Calculations on the (010) surface of Cu5Sb (C2/m) (3.7 Å film) with r2SCAN+SOC (remark: doubtful) yield a mean density of states in a window of roughly ±0.2 eV centred on E_F of 0.298 states/eV per atom.

With DFT (LDA), we obtain for a Co3Sn4(0001) slab (R-3m) (d_slab = 8.8 Å) a mean density of states in a window of roughly ±0.2 eV centred on E_F of 0.767 states/eV per atom.

With DFT-r2SCAN, we obtain for a W2Al(11-20) slab (P-3m1) (d_slab = 11.1 Å) a mean density of states in a window of roughly ±0.2 eV centred on E_F of 0.529 states/eV per atom.

Calculations on the (11-20) surface of CoPt2Cu2 (R3m) (5.3 Å film) with DFT-r2SCAN yield a mean density of states in a window of roughly ±0.2 eV centred on E_F of 0.524 states/eV per atom, a spin polarisation in the vicinity of the Fermi level of -32.13 % and a largest atomic spin magnetic moment of 2.165 μB.

With SOGGA, we obtain for the (001) surface of Y4RhNi (C2/c) (7.6 Å film) a mean density of states in a window of roughly ±0.2 eV centred on E_F of 1.137 states/eV per atom.

Calculations on a CoIn8(10-10) slab (P-62m) (d_slab = 20.2 Å) with DFT-HSE06 yield a mean density of states in a window of roughly ±0.2 eV centred on E_F of 0.400 states/eV per atom.

With DFT-r2SCAN, we obtain for a HfTi2Se(110) slab (Cmcm) (d_slab = 9.9 Å) a mean density of states in a window of roughly ±0.2 eV centred on E_F of 0.699 states/eV per atom.

With HSE12s, we obtain for a B19 TiAu martensite(100) slab (d_slab = 18.4 Å) (remark: doubtful: the cells may be in different spin or electronic states, so their differences needn't come from the stated change) a mean density of states in a window of roughly ±0.2 eV centred on E_F of 0.536 states/eV per atom, a spin polarisation in the vicinity of the Fermi level of 4.18 % and a largest atomic spin magnetic moment of 1.663 μB.